Relaxed structures from a DFT study of an O vacancy near the interface of amorphous La2O3 on amorphous SiO2

They can include metastable forms and reference structures, such as a clean host or a free molecule. Learned potentials proposed many of the starting structures, and made any amorphous part.

A periodic cell (La72O247Si70, charge +2), relaxed in HSE06:
389
Lattice="11 11 0 -11 11 0 0 0 26.0342" pbc="T T T"
La -6.035 10.454 0.011
Si 1.361 3.883 0.065
La 4.887 10.469 0.071
Si 1.387 14.836 0.067
O 4.63 16.76 0.084
O 5.668 8.121 0.235
O -5.28 8.121 0.292
O 0.955 8.209 0.259
La -9.643 11.848 0.449
O 0.923 19.134 0.355
O -3.582 10.781 0.546
La 1.323 11.82 0.497
O 7.409 10.842 0.581
La -2.279 13.955 0.75
La -2.273 3.024 0.806
O 2.737 3.355 0.827
O -1.042 11.444 0.832
O 9.973 11.415 0.848
O 0.101 14.243 0.845
O 0.133 3.229 0.897
La -0.624 6.474 0.893
O 2.726 14.304 0.884
La -0.681 17.358 0.86
O -7.905 10.509 1.046
O 2.984 10.342 1.111
La 2.836 7.253 1.379
La 2.793 17.965 1.386
O 6.159 14.288 1.577
O -4.995 14.42 1.558
O -2.164 5.011 2.225
O -2.172 15.841 2.194
O -5.547 10.658 2.435
O 5.362 10.658 2.415
La 7.25 9.049 2.462
O -1.692 18.937 2.467
O 0.973 6.252 2.572
La -3.766 9.043 2.559
O 0.924 17.068 2.58
O -1.437 8.455 2.654
La -4.534 5.338 2.818
O -2.504 12.979 2.847
La -4.452 16.47 2.754
O 4.19 5.928 2.895
O 8.635 13.086 2.926
O -9.689 11.742 2.952
O 1.245 11.899 2.97
O 4.092 16.669 2.977
La 2.794 4.113 3.222
O -8.147 8.29 3.323
La -0.988 10.997 3.304
La 10.091 11.121 3.313
La -4.764 12.731 3.341
O 2.706 8.382 3.443
La -7.758 10.521 3.378
La 6.367 12.577 3.449
La 2.695 14.821 3.351
La 3.173 10.678 3.477
O -4.647 7.501 4.04
O 6.401 7.589 4.072
O 4.041 13.189 4.101
La -1.314 3.948 4.224
La 0.223 7.639 4.247
O -7.183 13.341 4.231
La -1.478 14.809 4.233
La -0.059 18.365 4.211
O 7.894 10.327 4.302
O -3.081 10.155 4.535
O -4.119 15.155 4.492
O -4.08 4.086 4.576
O 1.065 3.873 4.724
O 0.925 14.626 4.875
O -0.134 20.55 4.923
La -7.077 7.098 4.963
La 4.055 7.266 4.97
O 0.314 9.905 5.017
O -0.655 1.694 5.052
O -0.979 12.613 5.075
La 1.616 1.716 5.475
O 3.625 5.072 5.598
O -4.668 12.585 5.613
O -1.145 16.708 5.649
O -0.967 5.815 5.657
La 1.169 12.479 5.703
O 3.517 15.885 5.652
O 6.368 12.455 5.8
O -8.101 10.636 5.86
O 3.076 10.639 5.961
O 1.674 18.288 6.031
La -3.677 8.43 6.127
La 7.446 8.565 6.079
O 1.81 7.434 6.177
La 5.318 14.477 6.202
La -5.676 14.572 6.188
La -2.698 11.899 6.432
La 8.554 11.984 6.374
La 1.472 5.176 6.741
La 1.408 16.045 6.78
O -5.858 8.106 6.911
O 5.301 8.197 6.894
La 1.159 20.465 6.858
La 1.376 9.518 7.084
O 1.66 2.756 7.582
O -2.217 3.023 7.59
O 7.429 10.347 7.621
O -3.754 10.22 7.655
La 4.89 10.6 7.653
O 1.466 13.661 7.699
O -2.351 13.998 7.681
La -2.163 5.543 7.8
La -6.271 10.388 7.779
La -2.214 16.574 7.824
O -2.225 7.849 7.866
O -0.493 11.202 7.864
O 10.503 11.182 7.866
O -2.197 18.881 7.858
O -4.763 4.912 8.025
O -4.746 15.949 8.079
O -5.926 12.993 8.295
O 4.988 13.012 8.343
O -0.056 5.11 8.582
O -8.369 9.812 8.551
O -0.113 16.087 8.616
O 2.798 10.301 8.699
O 2.937 5.36 8.845
O 2.854 16.187 8.898
La -0.336 2.568 8.995
La -6.256 6.619 9.009
La 4.851 6.774 9.009
La -1.747 9.729 9.146
La -0.494 13.552 9.087
La 9.245 9.809 9.188
La 7.047 13.915 9.248
La -7.792 13.89 9.328
La -4.016 13.983 9.326
La 3.077 13.728 9.392
O -6.045 9.072 9.836
O 5.112 9.108 9.788
O -2.565 4.606 10.11
O 8.892 12.401 10.091
O -2.255 12.314 10.173
O -2.517 15.657 10.183
La 1.172 5.908 10.411
O 0.063 8.579 10.491
La 1.1 16.82 10.47
O 1.202 3.545 10.64
O 0.159 19.681 10.571
La -8.508 9.604 10.725
La 2.849 9.779 10.847
O 1.017 14.488 10.812
O -8.306 12.101 10.868
O -5.03 6.476 11.081
O 6.117 6.59 11.125
O 3.125 7.273 11.093
O 2.497 12.155 11.107
O 3.031 18.133 11.117
O -2.58 9.686 11.395
O 8.465 9.856 11.457
O -6.801 14.813 11.53
La -4.731 8.736 11.601
O 6.465 13.412 11.555
O 4.001 14.691 11.599
La 6.352 8.889 11.658
O -4.275 13.792 11.779
La -3.063 5.297 12.113
La -3.127 16.405 12.106
La -2.889 11.851 12.223
La 8.547 12.169 12.246
O 4.798 10.514 12.399
Si 5.307 14.127 12.418
La 2.05 2.493 12.482
O -5.197 10.95 12.485
Si -5.609 14.332 12.518
O -0.334 6.243 12.587
La -0.723 8.667 12.576
La 1.964 13.556 12.644
O -0.418 17.179 12.737
La -0.743 19.741 12.685
La 4.148 6.195 12.791
La 4.165 17.049 12.777
O -0.007 1.516 12.896
O -9.448 9.606 13.044
O 1.46 9.789 13.008
O 1.923 5.027 13.153
O 5.895 15.42 13.173
O -2.199 3.376 13.252
O -2.864 7.545 13.313
O -5.12 15.634 13.327
O 1.867 15.976 13.268
O -2.875 18.633 13.277
O 4.598 13.027 13.429
O -6.303 13.174 13.47
O -1.011 13.403 13.604
Si 4.742 11.421 13.706
Si -5.942 11.598 13.746
Si 0.559 5.615 13.79
O -5.373 7.7 13.809
O 5.65 7.768 13.88
Si 0.544 16.634 13.912
O 9.709 10.664 14.049
O -1.455 10.857 13.976
O -7.37 10.929 14.098
Si -0.261 0.848 14.362
Si -8.802 10.188 14.379
Si 1.958 10.327 14.421
Si -3.924 7.736 14.533
Si 7.115 7.753 14.549
O 3.363 11.121 14.503
O 6.118 11.239 14.576
Si -0.643 12.03 14.647
Si -1.546 3.51 14.711
O -0.278 4.535 14.662
O 0.925 6.853 14.845
O 0.918 11.595 14.822
O -4.821 11.577 14.936
O -0.257 15.556 14.886
O 0.97 17.88 14.913
O -9.815 11.337 14.99
Si -1.342 14.381 14.975
O -0.972 2.067 15.23
O -3.692 9.185 15.255
O -2.822 15.005 15.251
O 3.469 6.491 15.397
O -8.47 8.943 15.377
O 2.152 9.048 15.415
O 7.401 9.103 15.415
O 3.514 17.365 15.435
O -3.537 17.513 15.554
O -2.72 4.115 15.68
O -3.652 6.603 15.672
Si 2.124 7.458 15.738
Si 2.245 18.408 15.763
Si 6.742 10.493 15.889
O -1.067 13.046 15.89
Si -4.251 10.49 16.007
O -5.39 15.804 16.121
O 5.631 15.756 16.196
Si -3.768 16.057 16.174
Si -3.771 5.148 16.36
Si 4.205 5.492 16.539
O 7.831 11.437 16.623
Si 4.215 16.403 16.611
O 3.106 4.361 16.902
O -5.523 10.129 16.925
O 5.519 10.22 16.906
O -3.058 11.161 16.881
O 3.086 15.286 16.953
O 2.054 7.39 17.351
O 2.087 18.367 17.372
O 0.999 2.898 17.7
O -3.257 15.985 17.719
O 4.47 6.467 17.795
O 1.026 13.754 17.814
O -3.391 5.176 17.948
O 4.45 17.384 17.872
Si 8.312 12.167 17.984
O -1.082 1.359 18.064
Si 2.404 3.559 18.13
O -3.336 13.489 18.138
Si -2.646 12.029 18.185
O 7.595 13.605 18.179
Si 2.404 14.507 18.205
Si 3.325 7.471 18.378
O -1.044 12.172 18.399
Si 3.32 18.409 18.442
O 3.917 8.945 18.5
Si -5.812 9.841 18.479
Si 5.22 9.881 18.451
O -7.084 8.879 18.594
O -7.561 13.399 18.564
Si -0.223 2.569 18.718
O 3.489 13.413 18.667
Si -2.79 14.864 18.807
O -1.205 3.856 18.852
Si -2.825 3.962 18.867
Si -0.18 13.464 18.869
O -1.174 14.752 18.885
O -4.461 9.134 19.067
O 6.528 9.145 19.1
O -6.175 11.226 19.231
O 1.991 4.554 19.348
O 4.875 11.239 19.253
O 7.892 11.322 19.276
O 1.947 15.53 19.381
O -3.22 11.359 19.525
Si -7.235 12.326 19.733
O 2.876 6.955 19.809
Si 3.817 12.312 19.802
O 2.849 17.903 19.871
Si 7.636 9.928 20.004
Si -3.413 9.864 20.066
O 0.362 2.189 20.187
O -1.933 9.223 20.225
O 9.075 9.216 20.241
O -8.579 11.577 20.22
O 2.469 11.544 20.256
O 0.442 13.201 20.347
O -3.331 15.059 20.324
O -3.295 4.091 20.406
Si 2.528 5.547 20.502
Si 2.475 16.499 20.562
O 3.863 4.839 21.05
O 4.453 13.14 21.041
O -6.6 13.184 20.951
Si -9.895 12.035 21.061
Si 1.176 11.981 21.14
O 3.78 15.76 21.142
O 0.337 8.205 21.161
O 0.098 10.792 21.201
O 0.374 19.236 21.217
O 0.057 21.824 21.176
Si -0.722 9.411 21.311
Si -0.717 20.422 21.328
O -4.226 9.939 21.442
O 6.894 10.228 21.397
O 1.52 5.954 21.711
Si -6.59 14.543 21.818
O 1.454 16.926 21.753
Si 4.435 14.508 21.897
Si -3.524 14.84 21.925
Si -3.502 3.858 21.986
Si 1.366 7.51 22.203
O 2.876 8.148 22.181
O -5.1 14.871 22.285
O 5.916 14.918 22.323
Si 1.346 18.48 22.272
O 2.886 19.053 22.293
O -9.351 12.573 22.491
O -2.973 13.405 22.48
O 8.039 13.408 22.501
O 1.765 12.455 22.569
O -1.458 9.392 22.738
O -2.818 5.036 22.837
O -2.868 16.047 22.762
O -1.432 20.391 22.763
Si -4.683 10.025 22.948
Si 6.331 10.149 22.874
O 4.772 9.751 23.017
O -6.232 9.651 23.233
O -7.471 14.343 23.163
O 3.617 14.249 23.274
Si 3.885 8.439 23.388
Si -7.128 8.315 23.526
O -4.573 11.524 23.531
O 6.411 11.591 23.598
O 0.852 7.816 23.699
O 7.171 9.065 23.722
Si -8.527 13.209 23.743
O 4.91 7.259 23.762
O -3.795 9.005 23.822
Si 2.552 13.112 23.825
O 0.815 18.756 23.769
O -6.09 7.141 23.882
Si -3.439 12.662 23.862
Si 7.582 12.699 23.897
Si -2.203 8.699 23.964
Si -2.257 19.721 23.951
O -1.939 7.13 24.069
O -2.06 18.139 24.068
Si -2.647 5.683 24.308
Si -2.753 16.678 24.252
O -2.192 11.89 24.579
O 8.822 11.913 24.603
O 1.383 3.004 24.666
O 0.967 10.384 24.732
O 1.434 13.908 24.702
O 3.054 8.747 24.76
O -10.018 10.304 24.796
O -7.624 12.346 24.76
O -7.974 8.601 24.886
Si 1.352 8.868 24.888
O 3.438 12.266 24.879
O -4.062 13.671 24.927
O 7.003 13.752 24.942
O -4.075 5.989 25.042
O -4.215 16.934 24.956
Si 1.329 19.781 24.982
O -1.751 4.894 25.346
Si 5.471 6.867 25.257
O -1.877 15.867 25.29
Si -5.431 6.831 25.36
O -1.739 9.339 25.366
O 9.179 9.348 25.367
La -6.154 14.585 25.672
La 4.897 14.492 25.78
Si -2.145 10.839 25.87
Si 8.843 10.862 25.888
O 1.406 16.407 25.908
O 1.338 5.461 25.972
O 4.442 5.848 25.955

A periodic cell (La72O247Si70, charge +1, net moment 1 μB), relaxed in HSE06:
389
Lattice="11 11 0 -11 11 0 0 0 26.0342" pbc="T T T"
Si 1.35 3.876 0.058
La -6.117 10.416 0.107
La 4.895 10.419 0.108
Si 1.336 14.879 0.069
O -5.323 8.089 0.271
O 5.689 8.092 0.268
O 0.965 8.163 0.349
O 0.964 19.161 0.338
La -9.672 11.872 0.467
La 1.323 11.874 0.476
O -3.601 10.81 0.617
O 7.409 10.794 0.608
La -2.299 2.989 0.768
O 2.707 3.344 0.847
O -1.034 11.401 0.849
O 9.972 11.4 0.838
La -2.31 14.001 0.763
O 2.7 14.351 0.848
O 0.094 3.253 0.863
La -0.682 6.431 0.901
O 0.086 14.259 0.884
La -0.692 17.447 0.896
O -8.004 10.471 1.112
O 3.009 10.493 1.114
La 2.802 6.964 1.381
La 2.792 17.953 1.375
O -4.895 14.259 1.552
O 6.095 14.259 1.552
O -2.215 4.939 2.193
O -2.231 15.957 2.184
O -1.506 8.198 2.547
La -3.744 8.956 2.471
La 7.261 8.962 2.484
O -5.639 10.539 2.467
O 5.376 10.541 2.467
O 0.906 6.081 2.585
O 0.886 17.082 2.582
O -1.491 19.229 2.551
La -4.525 5.284 2.809
O -2.396 13.045 2.848
O 8.604 13.033 2.849
La -4.528 16.278 2.831
O 4.104 5.678 2.933
O -9.682 11.961 2.948
O 4.103 16.676 2.928
O 1.305 11.958 2.959
La 2.727 3.792 3.331
La -0.939 11.061 3.303
La 10.071 11.056 3.291
La 2.732 14.783 3.332
O 2.75 8.256 3.369
La -4.639 12.488 3.414
La 6.357 12.504 3.417
O 2.728 19.24 3.371
La -7.923 10.546 3.477
La 3.092 10.566 3.477
O -4.622 7.469 4.022
O 6.383 7.471 4.032
O -6.835 13.297 4.133
O 4.134 13.253 4.119
La -1.377 3.876 4.204
La 0.19 7.547 4.185
La -1.361 14.881 4.178
La 0.206 18.559 4.183
O -3.065 10.229 4.332
O 7.947 10.231 4.352
O -4.002 4.07 4.583
O -3.978 15.078 4.614
O 0.413 9.817 4.817
O 0.441 20.83 4.811
O 1.005 3.628 4.882
La -6.996 7.09 4.936
La 4.002 7.094 4.94
O 1.002 14.624 4.878
O -0.889 1.627 5.05
O -0.91 12.637 5.069
O 3.575 4.898 5.63
O -0.97 5.751 5.629
O 3.564 15.893 5.618
O -0.971 16.75 5.628
O -4.653 12.389 5.747
O 6.354 12.408 5.749
La 1.226 1.509 5.793
La 1.216 12.506 5.794
O -7.974 10.739 5.978
O 3.016 10.733 5.979
O 1.794 7.317 6.057
La -3.655 8.537 6.056
La 7.335 8.547 6.071
La -5.669 14.428 6.144
O 1.795 18.322 6.069
La 5.33 14.441 6.151
La -2.544 11.989 6.523
La 8.47 11.97 6.492
La 1.421 16.104 6.748
La 1.424 5.106 6.75
O -5.799 8.175 6.842
O 5.193 8.162 6.864
La 1.358 9.413 6.995
La 1.356 20.423 7.007
O -2.271 3.065 7.585
O -3.658 10.272 7.633
O 7.324 10.29 7.644
O -0.455 10.927 7.64
O 10.545 10.937 7.645
O -2.31 14.079 7.644
La -2.208 5.559 7.716
La -6.156 10.562 7.673
La 4.833 10.573 7.684
La -2.197 16.576 7.683
O 1.45 2.756 7.76
O -2.258 7.846 7.771
O 1.419 13.755 7.76
O -2.272 18.854 7.775
O -4.735 4.929 8.061
O -4.711 15.965 8.117
O -5.989 13.037 8.293
O 4.968 13.022 8.28
O -0.094 5.244 8.607
O -0.118 16.237 8.597
O 2.786 9.943 8.668
O -8.211 9.966 8.67
O 2.892 16.407 8.836
O 2.921 5.428 8.851
La -6.167 6.767 9.006
La 4.858 6.792 9.009
La -1.717 9.69 9.104
La 9.263 9.718 9.131
La 6.996 13.944 9.233
La -0.465 2.888 9.251
La -0.474 13.885 9.265
La -4.018 14 9.278
La -7.85 13.965 9.371
La 3.129 13.96 9.366
O -5.84 9.125 9.803
O 5.162 9.137 9.815
O -2.129 12.296 9.998
O 8.883 12.359 10.02
O -2.416 4.474 10.128
O -2.37 15.442 10.258
La 1.185 6.107 10.418
La 1.154 17.127 10.411
O 0.057 8.445 10.495
O -0.006 19.436 10.467
O 1.188 3.702 10.747
O 1.147 14.714 10.753
La 2.912 9.842 10.868
La -8.041 9.86 10.867
O 2.6 12.239 10.921
O -8.299 12.252 10.929
O -4.878 6.541 11.072
O 6.218 6.575 11.11
O 3.186 18.281 11.129
O 3.225 7.283 11.168
O -2.515 9.776 11.394
O 8.473 9.822 11.404
O 6.502 13.416 11.545
O -6.753 14.828 11.525
O 4.129 14.8 11.524
O -4.376 13.454 11.643
La -4.629 8.785 11.659
La 6.371 8.874 11.679
La -2.985 5.313 12.099
La -2.524 11.984 12.114
La -3.014 16.428 12.1
La 8.521 12.153 12.191
O -6.026 10.584 12.402
O 4.871 10.566 12.422
Si -5.564 14.198 12.443
Si 5.364 14.177 12.394
La 2.026 2.599 12.579
O -0.285 6.232 12.627
La -0.698 8.684 12.623
La 1.98 13.599 12.561
O -0.325 17.261 12.645
La -0.726 19.754 12.611
La 4.245 6.105 12.794
La 4.232 17.087 12.763
O 0.029 1.502 12.973
O -9.44 9.7 13
O 1.528 9.771 13.019
O -0.19 12.674 12.957
O -2.176 3.366 13.24
O 5.985 15.449 13.16
O -4.932 15.464 13.22
O 1.946 16.031 13.248
O 1.99 5.045 13.263
O -2.801 7.56 13.335
O -6.346 13.105 13.403
O 4.601 13.096 13.386
O -2.804 18.605 13.369
Si -6.208 11.493 13.698
Si 4.754 11.496 13.71
Si 0.592 5.61 13.842
O -5.301 7.671 13.85
Si 0.576 16.635 13.831
O 5.692 7.702 13.871
O -1.45 10.685 13.929
O 9.536 10.707 13.95
Si -0.38 0.805 14.389
Si -8.939 10.195 14.437
O -7.639 11.181 14.398
Si -0.454 11.859 14.352
Si 2.023 10.265 14.459
O 3.357 11.191 14.471
Si -3.856 7.72 14.567
Si 7.133 7.767 14.593
O 6.099 11.359 14.631
O -0.302 15.492 14.639
Si -1.546 3.488 14.71
O -0.249 4.485 14.666
O -4.886 11.353 14.654
Si -1.588 14.517 14.758
O 0.92 6.841 14.914
O 0.939 17.809 14.94
O -10.096 11.116 15.142
O 0.892 11.289 15.077
O -1.043 2.038 15.265
O -8.498 8.888 15.305
O -3.638 9.138 15.341
O -1.176 13.04 15.281
O 3.493 6.439 15.425
O 2.371 8.963 15.369
O 7.349 9.173 15.377
O 3.528 17.364 15.413
O -2.811 15.126 15.621
O -2.709 4.094 15.688
O -3.563 6.581 15.689
O -3.587 17.625 15.72
Si 2.231 18.368 15.738
Si 2.172 7.417 15.754
Si -4.281 10.496 15.901
Si 6.705 10.542 15.905
O -5.399 15.826 16.176
O 5.658 15.777 16.188
Si -3.74 5.138 16.369
Si -3.808 16.181 16.371
Si 4.188 5.479 16.597
Si 4.247 16.434 16.597
O -3.166 11.352 16.705
O 7.815 11.418 16.691
O 3.079 4.355 16.945
O -5.521 10.194 16.89
O 5.469 10.245 16.904
O 3.127 15.322 16.964
O 2.057 7.383 17.369
O 2.099 18.368 17.35
O 0.969 2.907 17.743
O 0.987 13.896 17.73
O 4.486 17.437 17.842
O 4.447 6.451 17.858
O -3.399 16.146 17.946
O -3.38 5.169 17.962
Si -2.69 12.137 18.029
Si 8.293 12.165 18.037
O -1.1 1.349 18.126
O -1.082 12.333 18.106
O -3.405 13.585 18.145
Si 2.375 3.566 18.174
O 7.578 13.607 18.19
Si 2.395 14.546 18.181
Si 3.305 7.47 18.419
Si -5.803 9.889 18.444
Si 5.191 9.896 18.449
Si 3.34 18.448 18.406
O -7.078 8.926 18.547
O 3.904 8.943 18.531
O -7.583 13.412 18.598
O 3.418 13.386 18.625
Si -0.24 2.562 18.771
Si -0.227 13.551 18.752
O -1.228 3.841 18.928
Si -2.847 3.954 18.894
O -1.223 14.831 18.878
Si -2.844 14.928 18.868
O -4.47 9.186 19.078
O 6.521 9.171 19.067
O -6.158 11.265 19.217
O 4.842 11.249 19.262
O 1.973 4.56 19.395
O -3.117 11.367 19.369
O 7.861 11.356 19.352
O 1.974 15.542 19.395
Si -7.225 12.341 19.752
Si 3.773 12.324 19.787
O 2.865 17.943 19.835
O 2.845 6.965 19.852
Si -3.39 9.939 20.03
Si 7.605 9.928 20.016
O 0.378 2.183 20.227
O 9.05 9.225 20.245
O -8.556 11.568 20.243
O 0.375 13.179 20.215
O -1.952 9.224 20.261
O 2.436 11.555 20.269
O -3.366 4.071 20.418
O -3.342 15.038 20.397
Si 2.505 5.554 20.55
Si 2.513 16.542 20.543
O -6.588 13.201 20.968
O 4.403 13.187 21.005
O 3.84 4.847 21.108
Si -9.876 12.015 21.081
Si 1.112 12.019 21.09
O 3.847 15.835 21.103
O 0.329 8.223 21.228
O 0.055 10.815 21.179
O 0.328 19.213 21.215
O 0.073 21.805 21.164
Si -0.739 9.427 21.34
Si -0.734 20.424 21.324
O 6.829 10.15 21.406
O -4.169 10.172 21.415
O 1.491 16.947 21.74
O 1.485 5.951 21.752
Si -6.59 14.548 21.857
Si 4.403 14.545 21.875
Si -3.539 3.829 21.999
Si -3.528 14.817 21.983
O 2.863 19.107 22.245
Si 1.339 7.5 22.271
O 2.859 8.113 22.257
O -5.105 14.879 22.34
Si 1.341 18.497 22.259
O 5.885 14.871 22.374
O -9.333 12.532 22.518
O 1.645 12.551 22.523
O -2.982 13.367 22.497
O 8.02 13.38 22.504
O -2.846 5.019 22.821
O -1.447 9.432 22.78
O -2.832 16.006 22.804
O -1.445 20.434 22.763
Si -4.693 10.098 22.905
Si 6.309 10.094 22.899
O -6.244 9.697 23.093
O 4.758 9.697 23.101
O -7.463 14.309 23.199
O 3.511 14.33 23.21
Si -7.129 8.381 23.457
Si 3.87 8.385 23.467
O -4.61 11.549 23.61
O 6.395 11.549 23.594
O -3.829 9.023 23.739
O 7.177 9.024 23.736
O -6.104 7.198 23.821
O 4.891 7.197 23.826
O 0.835 7.781 23.775
Si -8.519 13.176 23.77
Si 2.462 13.188 23.778
O 0.837 18.78 23.762
Si -3.445 12.663 23.896
Si 7.558 12.66 23.894
Si -2.241 19.711 23.94
O -1.997 7.14 24.028
Si -2.248 8.713 23.956
O -1.992 18.137 24
Si -2.691 5.689 24.282
Si -2.684 16.686 24.263
O -2.211 11.883 24.62
O 8.794 11.874 24.61
O 1.38 2.975 24.673
O 1.358 13.974 24.686
O -7.951 8.689 24.833
O 3.048 8.694 24.843
O -10.04 10.334 24.784
O 0.957 10.336 24.794
O -7.624 12.323 24.807
O 3.367 12.335 24.805
O -4.028 13.728 24.923
O 6.973 13.712 24.935
O -4.13 5.98 24.999
Si 1.345 8.824 24.976
O -4.124 16.983 24.976
Si 1.346 19.822 24.965
O -1.801 4.903 25.324
Si -5.486 6.827 25.301
Si 5.523 6.828 25.3
O -1.797 15.907 25.314
O -1.836 9.32 25.39
O 9.179 9.312 25.375
La -6.142 14.48 25.739
La 4.854 14.476 25.735
O 1.357 5.45 25.929
Si -2.173 10.836 25.911
Si 8.835 10.826 25.899
O 1.342 16.453 25.932
O 4.558 5.756 26.018
O 4.541 16.755 26.008
